First-principles data

- beta-silicon nitride in P6₃/m, Agᵢ, charge 0, spin 1/2, about C3h symmetry, nucleus: N with 3 Si at 1.73 to 1.74 Å, 5.98 Å from the atom with the most spin, mean of 6 alike: r2SCAN on HSE06 geometries e²Qq/h (¹⁴N) -2.30 MHz, spin-up minus spin-down electron count in the atom's Voronoi cell 0.002 electrons
- protolytic elimination of CH₄ from Sn(CH₃)₄ + CH₃CH₂OH to form Sn(CH₃CH₂O)(CH₃)₃ in the gas phase: transition-state theory with Eckart tunneling on PW6B95-D3(BJ)//ωB97X-D3(BJ) (remark: the same calculation in ωB97M-V missed its lab check on rates) common logarithm of the high-pressure limiting rate coefficient in cm³ molecule⁻¹ s⁻¹ at 100 °C -32.7, common logarithm of the high-pressure limiting rate coefficient in cm³ molecule⁻¹ s⁻¹ at 200 °C -28.8, common logarithm of the high-pressure limiting rate coefficient in cm³ molecule⁻¹ s⁻¹ at 300 °C -26.3, common logarithm of the high-pressure limiting rate coefficient in cm³ molecule⁻¹ s⁻¹ at 400 °C -24.4
- reaction AlH3(N(CH3)3)* → AlH2(N(CH3)3)* + H* on Ir(111) precovered with 2.5 Me-amd per nm², 1.61 nm² cell, Me-amd: N,N'-dimethylacetamidinate: RPBE//rev-vdW-DF2 (remark: the clean surface's cell may differ in width) transition-state destabilization relative to the clean surface, both energies referenced to the gas (positive = less stable) 2.46 eV
- Ge(111), with one H on each top Ge atom, etch step (*Ge)GeH2Cl + HF(g) → *GeH + GeH2ClF(g) (HF breaking the last Ge-Ge back bond), 1.25 nm² cell: transition-state theory on HSE06-D3(BJ)//r2SCAN+rVV10 with a ωB97M-V cluster correction (remark: r2SCAN+rVV10 missed its lab check on barriers) log₁₀[r(1 Torr, 25 °C)/s⁻¹] for reaction from the gas phase (r per free site) -27.5, log₁₀[r(1 Torr, 250 °C)/s⁻¹] for reaction from the gas phase (r per free site) -14.5, log₁₀[r(1 Torr, 600 °C)/s⁻¹] for reaction from the gas phase (r per free site) -7.4, decadic logarithm of the barrier-crossing rate constant in s⁻¹ from the adsorbed state at 25 °C -22.3, decadic logarithm of the barrier-crossing rate constant in s⁻¹ from the adsorbed state at 250 °C -7.6
- reaction SiH3CH3* → CH3* + SiH3* on Si-terminated CoSi2(111) precovered with 0.7 iPr-dad per nm², 1.49 nm² cell, iPr-dad: 1,4-diisopropyl-1,4-diazabutadiene: r2SCAN+rVV10//rev-vdW-DF2 (remark: the same calculation in rev-vdW-DF2 missed its lab check on clean surfaces' barriers; the clean surface's cell may differ in width) transition-state destabilization relative to the clean surface, both energies referenced to the gas (positive = less stable) 0.18 eV
- fragmentation of surface-bound RuCl₂(CO)₃ into RuCl₂(CO)₂ and CO adsorbates on Al-terminated RuAl(100) after preadsorption of 13.0 × 10¹⁴ H atoms/cm², A = 1.07 nm²: optB88-vdW//rev-vdW-DF2 (remark: the same calculation in rev-vdW-DF2 missed its lab check on clean surfaces' barriers; the barrier may be too high, as the path starts above the reactants' lowest state; the layer rearranges into a higher form than its reference, and a lower one may exist; any barrier to entering the layer is left out) ETS − E(gas-phase reactant) -4.11 eV
- slab of Al₀.₂₅Ga₀.₇₅N with Si₃N₄-covered polar faces, Si atom (bonded to 3 N at 1.71 to 1.79 Å and 1 Se at 2.27 Å; bonded to the added Se; 2.1 Å into the amorphous Si3N4 from the interface at the metal face (0001) of Al0.25Ga0.75N) at an N dangling bond (backed by two Si and one Al) with Se in place of the N (charge 0; 1.4 Å into the amorphous Si3N4 from the interface at the metal face (0001) of Al0.25Ga0.75N) in a stack: HSE06 ΔSCF (remark: atoms' shifts narrowly missed their lab check; one small model of the interface; the frozen core made Si's shifts 12% too large in test molecules) core-level shift (CLS) of Si 2p from its mean binding energy inside the pristine (defect-free) amorphous Si₃N₄ -0.24 eV
- polar orthorhombic (Pca21) Hf₀.₅Zr₀.₅O₂ with Ce on 12.5% of the cation sites, coherent with the (111) plane of the polar phase at +2% biaxial strain, in its own most stable orientation, one SQS supercell (Hf₁₄Zr₁₄Ce₄O₆₄): r2SCAN+rVV10 average QTAIM atomic charge of Ce 2.42 e, average QTAIM atomic charge of Hf 2.73 e, average QTAIM atomic charge of Zr 2.69 e, average QTAIM atomic charge of O -1.34 e
- amorphous In-Ga-Zn oxide (In:Ga:Zn = 5:1:3), H on metal at an O vacancy holding one H (charge -1; with two electrons trapped on metals): HSE06 on r2SCAN geometries (remark: such values missed their lab check, which had only other elements; a learned potential made the glass; most sites may ionize in a larger cell; most sites are probably less stable than at charge +1) ²H C_Q magnitude (mean of 18 sites) 0.058 MHz, ²H nuclear quadrupole coupling constant C_Q (absolute value, minimum over 18 sites) 0.036 MHz, max. absolute ²H QCC (C_Q, 18 sites) 0.089 MHz, ²H C_Q magnitude std. dev. (1σ, 18 sites) 0.016 MHz, mean abs(C_Q) of ²H over 7 sites coordinated by 1 In and 1 Zn 0.048 MHz, average of abs(C_Q) for hydrogen-2 over the 4 sites where it is bound to 2 Zn 0.070 MHz
- c-indium(III) oxide, Mg_In, on In bonded to 6 O at 2.19 Å on average, magnetization 2 μB per cell at charge +1 and 1 μB per cell at charge 0: HISS (remark: the same atoms are lower as another defect; the host also self-traps holes; such values missed their lab check) vertical excitation energy from the VBM to the defect level, initial charge state +1 2.34 eV
- amorphous In-Ga oxide (In:Ga = 3:1), Ga atom (with a share of the trapped electrons; neighbours O at 1.86, 1.91 and 2.00 Å; nearest metal In at 2.85 Å; 3.43 Å from the defect) at an O vacancy holding one H (charge -1; as H on metal; the missing O was bonded to 2 In and 2 Ga; nearest metals Ga at 1.8 Å, In at 2.3 Å, In at 2.6 Å, Ga at 3.4 Å and Ga at 3.5 Å): r²SCAN (remark: such values missed their lab check; a learned potential made the glass; the structure isn't a minimum in HSE06; it may ionize in a larger cell; metals trap two of the electrons, and in HSE06 such forms are almost never as stable as charge +1; includes a lasting rearrangement of the glass; the sign means little, as η is near 1) NQCC C_Q for Ga-71 15.6 MHz, EFG tensor asymmetry 0.91
- the reaction ScI3* → ScI2* + I* on Al/Sc-terminated Al3Sc(111) precovered with 3.4 CH3CH(CH2)CH3 per nm², 1.16 nm² cell: harmonic transition-state theory on optB88-vdW//rev-vdW-DF2 (remark: the same calculation in rev-vdW-DF2 missed its lab check on clean surfaces' barriers; the layer rearranges into a higher form than its reference, and a lower one may exist; the barrier may be too high, as the path starts above the reactants' lowest state; the saddle has no imaginary mode on a rigid slab; may be too fast, as any rise to the separated fragments isn't counted) base-10 logarithm of the forward reaction rate constant in s⁻¹ at 200 °C 7.6, base-10 logarithm of the forward reaction rate constant in s⁻¹ at 300 °C 8.4, base-10 logarithm of the forward reaction rate constant in s⁻¹ at 400 °C 9.0
- CH₃CH₂OH* → CH₃CHOH* + H* on Mo(110) precovered with 10.7 CO/nm², A = 1.12 nm²: rev-vdW-DF2 (remark: this method missed its lab check on clean surfaces' barriers; includes a transfer of charge that depends on the cell, and is probably overstated) reverse activation barrier from the separately adsorbed products 1.11 eV
- reaction Ti(C6H6)2(g) + 4 SiH3Cl(g) → TiSi2(s) + C6H6(g) + 2 SiCl2(g) + 3 C2H2(g) + 6 H2(g): CCSD(T) with measured sublimation enthalpies and rev-vdW-DF2's formation energy of the solid ΔH_rxn(298 K) 7.14 eV
- Al(CH₃) adlayer on the Al-terminated Ni₂Al₃(101̄1) surface, A = 1.21 nm²: optB88-vdW//rev-vdW-DF2 (remark: not checked against measurements) mean formation energy per adsorbate at 10.8 per nm², against Al(s), CH₄(g) and H₂(g) 0.40 eV
- nitrided SiO₂ film on the polar 4H-SiC surfaces, C atom (bonded to 4 Si at 1.86 to 2.00 Å; 2.8 Å from the defect's centre; 1.3 Å into the 4H-SiC from the interface at the Si face (0001) of 4H-SiC) at interstitial H (charge -1; 1.5 Å into the amorphous SiO2 from the interface at the Si face (0001) of 4H-SiC) in a stack: r2SCAN ΔSCF on HSE06 geometries (remark: atoms' shifts narrowly missed their lab check; one small model of the interface; includes a wider rearrangement of the stack; atoms move off their sites) C 1s BE shift (reference: mean peak position inside defect-free 4H-SiC) -0.80 eV
- interstitial H in amorphous In-Ga-Zn oxide (In:Ga:Zn = 1:4:1), 174-atom sample no. 3: HISS + transition-state theory with r2SCAN prefactors (remark: a learned potential made the glass; the activation energy is too high, to judge by measurements) log₁₀(D₀ / cm² s⁻¹) for charge state +1, 100–400 °C -1.3
- gas-phase protolysis Hf(N(CH3)2)3Cp + N2H4 → Hf(N(CH3)2)3(NH2NH) + CpH: PW6B95-D3(BJ)//ωB97X-D3(BJ) (remark: the same calculation in ωB97M-V missed its lab check on activation energies) ΔH‡(298 K) relative to separated reactants on the singlet surface 81.9 kJ mol⁻¹
- ZB indium(III) phosphide, Cr_In, charge state 0, 3 unpaired spins: HSE (remark: its small supercell probably lowers the symmetry; rough, as its electronic state depends on the k-points; rough, as an atom is too loosely held to be harmonic) stretching force constant between chromium and each of its 4 nearest phosphorus atoms 5.2 eV/Å²
- single Sc atom on suspended h-BN monolayer containing one Stone-Wales (5-7-7-5) defect, deposited from above, final relaxed position, 72 atoms in the periodic sheet: HSE06+rVV10 on r2SCAN+rVV10 geometries highest occupied level relative to vacuum on the atom side -4.25 eV, LUMO level, with the atom-side vacuum level as zero -2.48 eV
- zero-bias MIM junction of FE Hf₀.₅Zr₀.₅O₂(001) (Pca2_1) with Mo(110) on both sides, 8 cation monolayers of ordered alloy, misfit taken up by straining the bcc Mo, abrupt interfaces, no domain walls, 1/2 ML of F added at the top interface (ML = one per outermost cation), downward polarization referred to cubic fluorite: TASK on r2SCAN+rVV10 geometries (remark: not checked against measurements) normal component of the electric field within the film (negative if directed against the polarisation) 1.3 MV/cm
- aqueous-phase Si–C bond cleavage by H2O in a Si(OH)₃-CH₃ cluster model of low-k organosilicate glass, in neat water with 2 additional explicit waters, direct route without adduct formation: ωB97M-V/C-PCM//B3LYP-D4 (remark: this method missed its lab check) overall free-energy barrier ΔG‡ (25 °C, largest climb from the reactants or any earlier minimum) 222.8 kJ mol⁻¹, log10 of the Eyring rate constant per bond (s⁻¹) in pure water at 25 °C -26.2
- hafnium mononitride in Fm3̄m, bound Br–vacancy pair, with the vacancy on the N site,, Br coordination: 6 Hf + 12 N: r²SCAN (remark: rough, from a coarse k-mesh) relaxation volume 16.1 Å3
- MgZnSe2 in P-4m2, Ir on Mg's site, an ordered alloy, in the growth that favours it most, with chemical potentials relative to the elements of 0 eV for Ir and -2.33 eV for Mg: r2SCAN+rVV10 with HSE06 band edges (remark: not checked against measurements) defect formation energy of the +2 charge state for EF at the valence band edge 0.96 eV, defect formation energy of the +1 charge state for EF at the valence band edge 1.49 eV, defect formation energy of the 0 charge state for EF at the valence band edge 2.61 eV, defect formation energy of the -1 charge state for EF at the valence band edge 5.11 eV, defect formation energy of the -2 charge state for EF at the valence band edge 8.07 eV, defect formation enthalpy with the Fermi energy at midgap 2.61 eV
- Ta₄N₃ in I4/mmm, bound H–vacancy pair, with the vacancy on the N site,, energetically preferred site on the N sublattice: PBEsol on rescaled r2SCAN geometries (remark: not checked against measurements; a site further from the vacancy may bind it more) log10 of the vacancy concentration per host atom required to trap 50% of the H at 100 °C 2.0, log10 of the vacancy concentration per host atom required to trap 50% of the H at 400 °C 0.9, log10 of the vacancy concentration per host atom required to trap 50% of the H at 800 °C 0.4
- beta-Ga2O3 in C2/m, S on O's site next to a vacancy of O, on the O site with 3 Ga neighbours at a mean 1.91 Å and the O site with 3 Ga neighbours at a mean 1.91 Å, net spin 1 μB at charge +1 and 0 μB at charge 0, in a metastable form at charge 0: DD-r2SCAN (remark: one charge is never the lowest (negative U); one vibration describes it poorly; the host also self-traps holes; such barriers missed their lab check, and real ones can be far lower) hole capture barrier Eb (classical, CCD, initial charge state q = 0) 1.09 eV, Eb (Marcus), hole capture, q = 0 0.75 eV
- bare Ni(111) surface, reaction CoCp(CO)2 → Co(C5H5)(CO)* + CO* (dissociative adsorption), surface supercell of 0.83 nm²: r2SCAN+rVV10 TS bond length of the Co–C bond that is cleaved 2.15 Å, minimum possible magnitude of the imaginary frequency at the saddle point 64 cm-1
- amorphous SiO₂ structure of typical density obtained via bond-switching moves, reaction Si-O + HBr → Si-Br + H-O of one molecule with one Si-O bond, in the product structure for one 1.62 Å bond of the attacked SiO4 unit, selected for low transition-state energy, the leaving O bridging 2 Si at an angle of 122°: r2SCAN+rVV10 (remark: the glass is a bond-switching model; the attacked bond doesn't fully break) net atomic charge on the attacked Si (Bader) 3.18 e, net Bader charge on the departing O -1.55 e, q_Bader(Br of the molecule) -0.69 e, Bader charge on the transferred H atom 0.70 e
- HfF₄(100) surface, reaction Hf* + N2H4(g) → Hf(N2H4)* at a top Hf atom (originally bonded to 6 F), cell area 1.52 nm²: RPBE//r2SCAN+rVV10 (remark: not checked against measurements) ligand uptake energy (negative = exothermic) -0.68 eV
- amorphous 4:1:1 indium-gallium-zinc oxide, O atom (bonded to 4 In; 3.15 Å from the defect) at interstitial H (charge -1; as a hydroxyl; nearest metals Zn at 2.3 Å, In at 2.6 Å, In at 2.6 Å, Zn at 2.9 Å and In at 3.0 Å): LAK on r2SCAN geometries (remark: such values missed their lab check; a learned potential made the glass; it may ionize in a larger cell; metals trap two of the electrons, and in HSE06 such forms are almost never as stable as charge +1) C_Q(¹⁷O) -2.28 MHz
- reaction Si2Cl6* → 2 SiCl3* on Si-terminated PtSi(011) (axes b < a < c) precovered with 5.7 Cl per nm², A = 1.58 nm²: optB88-vdW//rev-vdW-DF2 (remark: the same calculation in rev-vdW-DF2 missed its lab check on clean surfaces' barriers; the layer rearranges into a higher form than its reference, and a lower one may exist; a lower path, on which other bonds change too, may exist; the clean surface's value is doubtful; it binds differently on the clean surface) transition-state destabilization relative to the clean surface, both energies referenced to the gas (positive = less stable) 3.42 eV
- phosphosilicate glass (PSG) with P:Si = 1:8 (Si₃₂P₄O₇₄ model), reaction P-O + CH3OH → P-OCH3 + H-O of one molecule with one P-O bond, scission of one 1.59 Å bond chosen for its low-energy product, with 4 O around the attacked phosphorus and 2 P subtending 132° at the leaving oxygen: r2SCAN+rVV10 (remark: this method missed its lab check on reaction energies; the glass is a bond-switching model) overall reaction energy from the free gas molecule and guest-free glass to the product (negative if downhill) -0.93 eV